Computed values

BaTe(100) (Fm-3m)/AgTcO4(101) (I41/a) / r2SCAN+rVV10 / ideal work of separation (W_sep) 0.893 J/m² / minimum interfacial distance 2.62 Å / dipole-induced potential shift at the interface -0.634 eV
TaSb2(001) (C2/m)/RbNdS2(0001) (R-3m) / r2SCAN+rVV10 / minimum interfacial distance 3.58 Å / dipole-induced potential shift at the interface 2.58 eV
monoclinic GaAl2N3 (Cm) / r2SCAN+rVV10 / formation enthalpy -1.35 eV/atom
hexagonal La3MgBi5 (P63/mcm) / r2SCAN+rVV10 / formation enthalpy -0.90 eV/atom